Calculated properties

When Cd2Hg4Se3S3 in P1 is calculated with TM, the formation enthalpy is -0.26 eV/atom.

We ran TM on BaMgAl in I4/mmm and found that its formation enthalpy is -0.10 eV/atom.